Computed values

With RPBE, we obtain for titanium nitride (Fm-3m) (constant hydrostatic P = 8 GPa, tension ∥ [111], other σ_ij relaxed, σ and ε referenced to the state under P alone) (remark: past the first instability in r2SCAN) a true tensile stress (at 20% tensile strain) of 72.5 GPa, a true tensile stress (at 22.5% tensile strain) of 79.2 GPa, a true tensile stress (at 25% tensile strain) of 85.3 GPa, a true tensile stress (at 27.5% tensile strain) of 90.7 GPa, a true tensile stress (at 30% tensile strain) of 95.6 GPa and a true tensile stress (at 32.5% tensile strain) of 99.6 GPa.

Calculations on the Σ41 (443)[1-10] symmetric tilt grain boundary in diamond-cubic Si with r2SCAN (remark: not checked against measurements) yield a work of separation to the crystal's plain, relaxed faces of 2.74 J/m² and a work of cleaving the perfect crystal on the boundary's planes of 3.22 J/m².

With ωB97M-V/SMD//B3LYP-D4, we obtain for the intermediate in the aqueous cleavage of the Si-C bond of Si(OH)3-CH2SiH3 (a cluster model of SiC or SiCO) by NH2O⁻ (3 further explicit waters, etchant at 1 mol/L, associative path; at this point: adduct) a Si-C Wiberg bond order (bond to the leaving group) of 0.72, an intrinsic atomic orbital charge on the central Si of 1.76 e and an intrinsic atomic orbital charge on the leaving C of -1.11 e.

With B2GP-PLYP-D3(BJ)//ωB97X-D3(BJ), we obtain for gaseous Ga(O)Me (name: methyloxogallium) (remark: not checked against measurements) a vertical ionization energy of 9.67 eV, an adiabatic ionization energy of 9.38 eV, an adiabatic electron affinity of 0.47 eV and an anion vertical detachment energy of 1.31 eV.

Calculations on tantalum trialuminide (I4/mmm) (D0_22 structure, 0.2 at.% excess Ta) with PBEsol + transition-state theory with r2SCAN vibrations (remark: the same calculation in r2SCAN missed its lab check on diffusion in compounds; a lower path may exist) yield a Arrhenius activation energy at 300 °C of the net-transport (not tracer) diffusivity of Al (in the basal plane) of 2.31 eV, a log10 of the net-transport (not tracer) diffusivity of Al in cm²/s at 100 °C (in the basal plane) of -33.2, a log10 of the net-transport (not tracer) diffusivity of Al in cm²/s at 300 °C (in the basal plane) of -22.4 and a log10 of the net-transport (not tracer) diffusivity of Al in cm²/s at 400 °C (in the basal plane) of -19.4.

With r2SCAN+rVV10, we obtain for the etch step (*O)3Si(CH3) + F(g) → (*O)3Si(CH2•) + HF(g) (F• taking H) on hydroxylated α-cristobalite SiO2(101) surface with a single-silanol density of 4.9 OH/nm² (1.63 nm² supercell) a zero-point correction to the reaction energy (from the separated reactants to the separated products) of -0.11 eV.

Calculations on the reaction step Ta(NH3)Br2(ad) → Ta(HBr)(NH2)Br(ad) over ε-TaN(10-11) with nitrogen termination with harmonic transition-state theory on RPBE//rev-vdW-DF2 (remark: a lower path, on which other bonds change too, may exist; the barrier may be too low, as DFT didn't follow the whole path) yield a log10 of the forward rate constant in s⁻¹ (200 °C) of -6.6, a log10 of the forward rate constant in s⁻¹ (300 °C) of -3.3, a log10 of the forward rate constant in s⁻¹ (400 °C) of -1.0 and a log10 of the backward rate constant in s⁻¹ (300 °C) of 6.6.

Calculations on AuSn2 (Pbca) (r2SCAN structure, axes a < b < c) with HSE06 yield a mean Fermi velocity of 7.06 ×10⁵ m/s.

Calculations on electron ionization of gaseous CrO2(NH2)2 with neutral loss of CrO2(NH2) to leave NH2⁺ and 2 free electrons with r2SCAN-D4//ωB97X-D3(BJ) (remark: not checked against measurements; the double hybrid and the other functionals disagree; a structure keeps a stray imaginary mode) yield a thermochemical threshold energy at 0 K of 13.99 eV.

With transition-state theory on HSE06-D3(BJ)//r2SCAN+rVV10, we obtain for pentakis(dimethylamido)tantalum adsorbed on amorphous HfO2 with 6.7 OH per nm² (1.19 nm² cell) (remark: not checked against measurements; a lower, reacted state exists; one patch of a glass that a learned potential made) a Arrhenius activation energy of molecular desorption (250 °C) of 1.35 eV, a log10 of the rate constant of molecular desorption in s⁻¹ (150 °C) of 4.1, a log10 of the rate constant of molecular desorption in s⁻¹ (250 °C) of 7.2, a log10 of the rate constant of molecular desorption in s⁻¹ (350 °C) of 9.3 and a log10 of the rate constant of molecular desorption in s⁻¹ (450 °C) of 10.7.

Calculations on the recoil ejection of NH2 from the surface of (10-10) surface of β-Si3N4 bearing 4.5 NH2 and 4.5 NH per nm² (entire NH2 fragment knocked perpendicularly away from the surface, initially held by 1 N–Si bond with its N atom 0.52 Å lower than the highest atom, lateral cell area 1.32 nm², 0 K) with RPBE on r2SCAN geometries (remark: not checked against measurements) yield a frozen-atom removal energy (to take neutral NH2 far away with every atom frozen) of 4.27 eV.

With PBEsol ΔSCF on r2SCAN geometries, we obtain for Li on Zr's site in monoclinic ZrO2 (P21/c) (charge -3, atom: Zr with 7 O at 1.95 to 2.34 Å, 3.7 Å from the defect) (remark: such values missed their lab check, which had only other elements) a core-level Zr 3d binding-energy shift (relative to the perfect crystal) of -0.71 eV.

With a collision-limit estimate on r2SCAN-D4//PBE0-D3(BJ), we obtain for the gas-phase reaction Ga(iPr-amd) → Ga + iPr-amd (iPr-amd: N,N'-diisopropylacetamidinato) (remark: not checked against measurements) a log10 of an upper bound on the high-pressure rate constant in s⁻¹ (200 °C) of -21.7, a log10 of an upper bound on the high-pressure rate constant in s⁻¹ (300 °C) of -15.0 and a log10 of an upper bound on the high-pressure rate constant in s⁻¹ (400 °C) of -10.2.

Calculations on the bond scission of adsorbed MoOCl3 that gives MoOCl2* and Cl* on molybdenum (110) with rev-vdW-DF2 (remark: it probably has a faster way to split) yield a Mo-Cl distance in the transition state (breaking bond) of 3.12 Å, a magnitude of the transition state's imaginary frequency (rigid slab) of 23 cm-1, a net Bader charge on the adsorbate in the transition state of -2.08 e and a zero-point correction to the forward barrier of 0.00 eV.

With RPBE ΔSCF on r2SCAN+rVV10 geometries, we obtain for a Cl atom (in Cl4Ta; bonded to Ta, and to W of the surface; one of 3 alike) of reacted TaCl5 (split into Cl4Ta (on W) and Cl (on W)) on clean W(110) surface (at a coverage of 0.88/nm²) (remark: its lab check passed, but had no case like this; other products may be lower) a core-level Cl 2p3/2 binding energy (from the Fermi level, calibrated to one measured line) of 198.99 eV.

Calculations on Mo migration by the interstitial mechanism in ZrB2 (P6/mmm) with PBEsol on r2SCAN geometries (remark: not checked against measurements) yield a migration barrier (within the (001) plane) of 1.54 eV, a migration barrier (in all three dimensions) of 1.56 eV, an energy of the true interstitial above the lowest form, where it takes a host atom's site of 0.75 eV and a migration barrier as a true interstitial, never resting on a host atom's site of 0.81 eV.

Calculations on an isolated neutral In–Xe atom pair (lowest-energy spin-unrestricted solution found) with scalar-relativistic r2SCAN yield an expectation value of S² (1.4 Å apart) of 0.76, an expectation value of S² (1.5 Å apart) of 0.76, an expectation value of S² (1.6 Å apart) of 0.76, an expectation value of S² (1.8 Å apart) of 0.76, an expectation value of S² (2 Å apart) of 0.76 and an expectation value of S² (2.2 Å apart) of 0.76.

Calculations on the GaF2⁺ + Cl + 2e⁻ channel in electron ionization of gaseous GaF2Cl with B2GP-PLYP-D3(BJ)//ωB97X-D3(BJ) (remark: not checked against measurements) yield a thermochemical threshold energy at 0 K of 13.32 eV.

Calculations on Vac_{Al}–Si_{Al} in α-aluminum oxide (charge -1, spin 1/2, about C1 symmetry, nucleus: Al with 6 O at 1.91 to 1.93 Å, part of the defect, 3.75 Å from the atom with the most spin) with DD-PBE0 on HSE06 geometries yield a quadrupole coupling eQVzz/h of ²⁷Al of 3.70 MHz and a net spin on the atom (in its Voronoi cell) of 0.000 electrons.

Calculations on the Al-Mn complex formed by replacing two Cu atoms with one Al and one Mn in copper (Fm-3m) (cell with 108 lattice sites, actual separation 4.40 Å, nominal site separation 4.37 Å, 2 mutual host neighbours) with r2SCAN (remark: this method missed its lab check on indium's pairs in Cu and Ag) yield a binding energy (positive if they attract) of -0.002 eV.

With PBEsol, we obtain for wurtzite AlN with Ca on 25% of the cation sites and Zr on 25% of the cation sites (stress-free, one quasi-random Al24Ca12Zr12N48 cell) a static permittivity perpendicular to c (at fixed strain) of 11.90 and a static permittivity along c (at fixed strain) of 17.48.

Calculations on an In atom (bonded to 5 O; to 6 O without the defect; 3.82 Å from the defect) at an O vacancy (charge +2; the missing O was bonded to 2 In and 1 Ga; nearest metals Ga at 2.1 Å, In at 2.4 Å, In at 2.8 Å, Ga at 3.5 Å and In at 3.8 Å) in amorphous InGaZnO4 generated with a cooling rate of 270 K/ps with r2SCAN (remark: such values missed their lab check, which had only other elements; a learned potential made the glass; includes a lasting rearrangement of the glass) yield a quadrupole coupling C_Q of ¹¹⁵In of 292 MHz and a field-gradient asymmetry η of 0.53.

Calculations on the gas-phase dissociative electron attachment e⁻ + CBrI3 → CBrI2 + I⁻ with CCSD(T)//ωB97X-D3(BJ) (remark: not checked against measurements) yield a thermochemical threshold energy at 0 K of -1.35 eV.

Calculations on pseudomorphic V on fcc Co(110) with PBEsol (remark: the same calculation in r2SCAN+rVV10 missed its lab check on wetting) yield an energy per atom to add monolayer 1 from the unstrained bulk metal (negative if it wets) of -0.06 eV, an energy per atom to add monolayer 2 from the unstrained bulk metal of 0.25 eV, an energy per atom to add monolayer 3 from the unstrained bulk metal of 0.16 eV and a change in surface energy from the first monolayer, against the bulk metal of -0.12 J/m².